DFT (LDA) run on Pb3S2Br2 (space group C2/m) finished: electron effective mass m* = 0.30 m₀
EV93 run on AsSeCl (space group C2/m), free-standing 2D crystal, thickness of 2 layers finished: electron effective mass m* = 0.57 m₀
SG4 run on wurtzite AlAs (space group P63mc) finished: electron effective mass m* = 0.29 m₀; vs observed: AlAs (zinc blende, F-43m): electron mass 0.71 m_e (density-of-states)
r2SCAN+D3(BJ) run on Sb2H8IBr (space group P4mm) finished: electron effective mass m* = 0.53 m₀
DFT-HSE06 run on Pb5S3SeTe (space group Imm2) (remark: doubtful) finished: electron effective mass m* = 0.17 m₀
DFT-PBEsol run on Al3In2P3Sb2 (space group Imm2) finished: electron effective mass m* = 0.11 m₀
DFT-PBEsol run on Rb2PdCl3I (space group Amm2) finished: electron effective mass m* = 0.82 m₀
DFT-r2SCAN run on CaAg2SiS4 (space group I222) finished: electron effective mass m* = 0.29 m₀
rVV10 run on Mo2SSe2Te (space group C2/m) finished: electron effective mass m* = 0.83 m₀
HISS run on PdSnSe4 (space group C2/m) finished: electron effective mass m* = 0.43 m₀
DFT-r2SCAN run on CuHg2AlSe4 (space group Pmn21) (remark: doubtful: the gap is so narrow that the bands may be inverted) finished: electron effective mass m* = 0.04 m₀
DFT-r2SCAN run on Ga6PSb4As (space group C2) finished: electron effective mass m* = 0.04 m₀
HSE06+D3 run on Mg2Ga2S2Se3 (space group P-3m1), free-standing 2D crystal, thickness of 2 layers finished: electron effective mass m* = 0.15 m₀
LAK run on Rb2PdBr2ClI (space group Amm2) finished: electron effective mass m* = 0.80 m₀
DFT-HSE06 run on BaSrCrO4 (space group P21/m) finished: electron effective mass m* = 1.08 m₀
r2SCAN+D4 run on GaAl4As5 (space group I-4m2) (remark: doubtful) finished: electron effective mass m* = 0.33 m₀
DFT-r2SCAN run on In2Ga2AlSb5 (space group I-4m2) finished: electron effective mass m* = 0.03 m₀
DFT (LDA) run on Li4MgZnCd2As4 (space group I-42m) finished: electron effective mass m* = 0.06 m₀
SCAN+rVV10 run on Rb4Mg4Bi3As (space group I4mm) finished: electron effective mass m* = 0.09 m₀
DFT-r2SCAN run on PbBiSbO6 (space group P312) finished: electron effective mass m* = 0.46 m₀
DFT-PBEsol run on CsKTl2Se4 (space group I422) finished: electron effective mass m* = 0.34 m₀
rVV10 run on Ga2SeS (space group Pm), free-standing 2D crystal, thickness of 2 layers finished: electron effective mass m* = 0.16 m₀
DFT-PBEsol run on InTaOBr4 (space group C2), free-standing 2D crystal, thickness of 2 layers finished: electron effective mass m* = 0.44 m₀
DFT (LDA) run on Hg2Zn3CdS2Se4 (space group P1) (remark: doubtful: the gap is so narrow that the bands may be inverted) finished: electron effective mass m* = 0.04 m₀